Simulation summary

RPBE gives Mg diffusion along the coincidence interface of Cu(111) with Ti-terminated TiN(111) (matched at 4:3 surface cells, rotated by 30°, TiN strained by -2.4% and -2.4%) (remark: the same calculation in r2SCAN missed its lab check; an idealized interface) an E_m of the substitutional Mg–Cu vacancy pair along [-101] of 0.60 eV and an E_m of the substitutional Mg–Cu vacancy pair along [1-21] of 0.60 eV.